Calculated properties

GaAs(100)-(2×2), ending in As dimers with one H each, reacted SiMe3(NMe2) (turned into C5H16NSi (with H from the slab, with no bond to the surface)), coverage 0.78 per nm²
functional: r²SCAN on r²SCAN+rVV10 geometries
remark: other products may be lower
shift of the vacuum level by the adsorbate (relative to the adsorbate-free surface): -1.72 eV

hydroxylated anatase TiO2(001), with 4.7 terminal OH per nm², intact adsorbed Si(nPr)Cl3, coverage 0.78 per nm²
functional: r²SCAN on r²SCAN+rVV10 geometries
remark: the real surface's full reconstruction is left out
shift of the vacuum level by the adsorbate (relative to the adsorbate-free surface): -0.07 eV

hydroxylated SnO2(110) surface of rutile carrying 4.7 terminal plus 4.7 bridging OH per nm², adsorbed product of the step O-GaEt2* + H2O → O-GaEt(OH)* + C2H6 (earlier: GaEt3 binds at O-H and loses Et as C2H6), coverage 0.78 per nm²
functional: r²SCAN on r²SCAN+rVV10 geometries
remark: the product may have lower forms
shift of the vacuum level by the adsorbate (relative to the adsorbate-free surface): -0.15 eV

fluorinated wurtzite ZnO(10-10), with 11.9 F per nm², intact adsorbed acetylacetone (enol), coverage 0.75 per nm²
functional: r²SCAN on r²SCAN+rVV10 geometries
remark: the surface is metastable, as it has a lower form; at best metastable, as a reacted form is lower; a bond of the surface opens
shift of the vacuum level by the adsorbate (relative to the adsorbate-free surface): -1.54 eV

clean m-HfO2(001), intact adsorbed trisilylamine, coverage 0.95 per nm²
functional: r²SCAN on r²SCAN+rVV10 geometries
remark: the surface is metastable, as it has a lower form; at best metastable, as a reacted form is lower; a bond of the surface opens
shift of the vacuum level by the adsorbate (relative to the adsorbate-free surface): -0.23 eV

clean β-Si3N4(0001) slab, intact adsorbed Zr(NMe2)4, coverage 0.67 per nm²
functional: r²SCAN on r²SCAN+rVV10 geometries
remark: the surface is metastable, as it has a lower form; partly dissociated, with a bond stretched by over 18%
shift of the vacuum level by the adsorbate (relative to the adsorbate-free surface): -1.38 eV

(SH + H)/Ge(100)-(2×1) (one pair per dimer, all SH on one side of the row), adsorbed product of the step S-H* + AlMe3 → S-AlMe2* + CH4, coverage 0.78 per nm²
functional: r²SCAN on r²SCAN+rVV10 geometries
remark: the product may have lower forms
shift of the vacuum level by the adsorbate (relative to the adsorbate-free surface): -0.01 eV

clean Si(111)(2×2), adatom–rest-atom model, reacted EtSH (split into C2H5S (on Si) and H (on Si)), coverage 0.65 per nm²
functional: r²SCAN on r²SCAN+rVV10 geometries
remark: the real surface's full reconstruction is left out; other products may be lower
shift of the vacuum level by the adsorbate (relative to the adsorbate-free surface): -0.18 eV

hydroxylated α-Al2O3(0001), with 15.3 bridging OH per nm², adsorbed product of the step O-AlMe2* + H2O2 → O-AlMe(OMe)* + H2O (earlier: AlMe3 monomer binds at O-H and loses Me as CH4), coverage 0.73 per nm²
functional: r²SCAN on r²SCAN+rVV10 geometries
remark: the product may have lower forms
shift of the vacuum level by the adsorbate (relative to the adsorbate-free surface): 0.50 eV

silanol-terminated SiO2 (α-cristobalite, (101) face) with 4.9 single ≡Si–OH sites per nm², adsorbed product of the step O-AlMe2* + N2O → O-AlMe(OMe)* + N2 (earlier: AlMe3 monomer binds at O-H and loses Me as CH4), coverage 0.61 per nm²
functional: r²SCAN on r²SCAN+rVV10 geometries
remark: the product may have lower forms
shift of the vacuum level by the adsorbate (relative to the adsorbate-free surface): -0.09 eV

clean Si0.5Ge0.5(100)-p(2×2) with buckled dimers, intact adsorbed H2O2, coverage 0.82 per nm²
functional: r²SCAN on r²SCAN+rVV10 geometries
remark: one random arrangement of the alloy; at best metastable, as a reacted form is lower
shift of the vacuum level by the adsorbate (relative to the adsorbate-free surface): -0.13 eV

amorphous InGaZnO4 with 6.9 OH per nm², adsorbed product of the step O-MoF5* + H2O → O-MoF4(OH)* + HF (earlier: MoF6 binds at O-H and loses F as HF), coverage 0.86 per nm²
functional: r²SCAN on r²SCAN+rVV10 geometries
remark: one small patch, and a learned potential made the glass; the surface is metastable, as it has a lower form; the product may have lower forms
shift of the vacuum level by the adsorbate (relative to the adsorbate-free surface): 0.46 eV

clean (10-10) surface of AlN, reacted B2H6 (rearranged), coverage 1.08 per nm²
functional: r²SCAN on r²SCAN+rVV10 geometries
remark: other products may be lower
shift of the vacuum level by the adsorbate (relative to the adsorbate-free surface): 0.28 eV

hydroxylated hexagonal La2O3(0001) surface at a coverage of 10.0 OH nm⁻², reacted SiCl4 (split into Cl3Si (on O) and Cl (on La)), coverage 0.83 per nm²
functional: r²SCAN on r²SCAN+rVV10 geometries
remark: one of several forms of this termination; the surface is metastable, as it has a lower form; other products may be lower
shift of the vacuum level by the adsorbate (relative to the adsorbate-free surface): 1.56 eV

clean (110) surface of InP, intact adsorbed AsH3, coverage 0.68 per nm²
functional: r²SCAN on r²SCAN+rVV10 geometries
shift of the vacuum level by the adsorbate (relative to the adsorbate-free surface): -0.44 eV

clean m-ZrO2(-111), intact adsorbed H2O, coverage 0.75 per nm²
functional: r²SCAN on r²SCAN+rVV10 geometries
remark: at best metastable, as a reacted form is lower
shift of the vacuum level by the adsorbate (relative to the adsorbate-free surface): -0.19 eV